DFT results

Compound  Symmetry  Case  Theory  Remark  Result
H2O adsorbed on diamond(100)-(2×1), with one H on each dimer atom  -  coverage 0.99 per nm², intact  r²SCAN+rVV10  not checked against measurements  E<sub>ad</sub> (negative values indicate attraction to the surface) -0.15 eV
free-standing defect-free h-BN monolayer with one Mo adatom, at 6% biaxial tensile strain  -  -  r²SCAN+rVV10  not checked against measurements; assumes that the spin changes freely  penetration barrier through the sheet from the landing site 3.45 eV
a-SiO<sub>2</sub> slab with 4.1 surface OH per nm²  -  reaction O-[C4H12NSi]* + Ru(acac)3 → O-Ru(acac)2* + [C4H12NSi]acac (Ru(acac)3 = tris(acetylacetonato)ruthenium) at a full inhibitor layer of bis(dimethylamino)dimethylsilane (bound by SiMe2(NMe2)2 + H* → SiC4H12N* + C2H7N; 2.1 per nm²), 1.45 nm² cell  rev-vdW-DF2//r²SCAN+rVV10  not checked against measurements; one patch of a glass that a learned potential made; the slab has a lower form  reaction energy from the separated reactants to the adsorbed products 2.37 eV; E(separated products) − E(separated reactants) 2.27 eV
Al<sub>5</sub>Mo  R-3c, #167  0.2 at.% excess Mo  r²SCAN + dilute-defect thermodynamics  this method missed its lab check on diffusion in compounds  effective activation energy of Al vacancy diffusion along the c axis at 300 °C (formation + migration) 1.29 eV; Arrhenius activation energy of D<sub>c</sub> for the Mo antisite-vacancy pair at 300 °C, including defect formation and migration 2.69 eV
Si(001) with a nitrided SiO<sub>2</sub> layer  -  Si dangling bond (backed by three Si, a centre of the Pb family) near the interface, 1.0 Å into the Si from interface 1, total charge 0, reaction: Si• + H2 → Si-H + H  HISS + transition-state theory with a kT/h prefactor  one path at one site in one model; the released atom ends up bonded, not free; the same calculation in HSE06 missed its lab check  log10(k<sub>forward</sub> [s⁻¹]), ZPE included, at 125 °C 9.4; log10(k<sub>forward</sub> [s⁻¹]), ZPE included, at 400 °C 11.1; log10 of the ZPE-corrected reverse rate constant in s⁻¹ at 125 °C 10.2; log10 of the ZPE-corrected reverse rate constant in s⁻¹ at 400 °C 11.5
monoclinic Ga<sub>2</sub>O<sub>3</sub>  -  Zn substituting for Ga (Zn<sub>Ga</sub>), charge +1, spin 1, on the Ga site with 4 O at a mean 1.84 Å, about Cs symmetry, nucleus: Ga with 6 O at 1.93 to 2.09 Å, 3.36 Å from the atom with the most spin, mean of 2 alike  r²SCAN on HSE06 geometries  the isotropic part lacks core polarization; in a test radical the isotropic part was over 25% off the all-electron value  A<sub>iso</sub>(⁶⁹Ga) -11.5 MHz; axial hyperfine coupling constant b of ⁶⁹Ga (with A∥ = a + 2b) 0.20 MHz
O vacancy in the vicinity of the a-InGaZnO<sub>4</sub>/a-HfO<sub>2</sub> interface  -  5.6 Å into the amorphous HfO2 from interface 2, total charge +2, reaction: H in the O vacancy + H on a nearby anion → the vacancy + H2  r²SCAN  one path at one site in one model; the H2 is bound to the site; an end point may not be fully relaxed; may include a change elsewhere in the stack; the path dips below its end; the reactants have a lower arrangement; not checked against measurements  ΔE<sub>rxn</sub> -0.62 eV
180° domain boundary on (11-20) in wurtzite Al<sub>0.167</sub>Ga<sub>0.833</sub>N  -  the armchair inversion boundary, one random arrangement of 240 sites  r²SCAN+rVV10  -  average aluminum bond length within a domain 1.893 Å; average gallium bond length within a domain 1.943 Å; mean Al bond length at the domain wall 1.886 Å; mean Ga bond length at the domain wall 1.937 Å
otherwise bare Si(001)-2×1 with a single-atomic-layer Ge termination  -  reaction SiH2Cl* → SiHCl* + H* (decomposition of an adsorbed fragment; the group's H moves to a surface Ge atom that is three or more bonds from its site, and its Si atom bonds to a surface Ge atom that is three or more bonds from its site) at the two atoms of one dimer (Ge-SiH2Cl and Ge-Cl), 2.36 nm² cell  HSE06-D3(BJ)//r²SCAN+rVV10  r2SCAN+rVV10 missed its lab check on barriers; a lower path may exist; a state with two lone dangling bonds may have a lower, spin-polarized form; other bonds change too  reverse barrier 0.87 eV
monoclinic Hf<sub>0.5</sub>Zr<sub>0.5</sub>O<sub>2</sub> (P21/c) alloyed with Ge at 6.25% of the metal sites  -  clamped to the polar phase's (111) plane at +1% biaxial strain, in its own lowest orientation, one quasi-random Hf15Zr15Ge2O64 cell  r²SCAN+rVV10  the monoclinic phase is strongly distorted  Z*(Ge), mean 4.36 e; Z*(Hf), mean 5.23 e; Z*(Zr), mean 5.33 e; Z*(O), mean -2.61 e
HfO<sub>2</sub> (polar orthorhombic, No. 29) doped with Al and Ta on 6.25% and 6.25% of the cation sites respectively  -  stress-free, one quasi-random Hf28Al2Ta2O64 cell, uniform polarization reversal with oxygen crossing the cation planes, through Pbcm  r²SCAN  the same calculation in r2SCAN+rVV10 missed its lab check; real films switch at far lower fields  intrinsic coercive field from the maximum slope of the switching path, forward 17.3 MV/cm; intrinsic switching field from the maximum slope of the energy path, backward 17.7 MV/cm
Al3Ti  I4/mmm  free-standing 0.46 nm thick (112) film, D022 structure, 2 atomic layers, 300 K, current along [11-1]  RPBE on rescaled r²SCAN geometries  not checked against measurements; functionals differ widely on its moments  conductance per unit width in the ballistic limit (Fermi energy shifted by -0.2 eV) 3.02 G₀/nm; conductance per unit width in the ballistic limit (Fermi energy shifted by -0.1 eV) 2.37 G₀/nm; conductance per unit width in the ballistic limit (Fermi energy shifted by +0.1 eV) 2.82 G₀/nm; conductance per unit width in the ballistic limit (Fermi energy shifted by +0.2 eV) 3.14 G₀/nm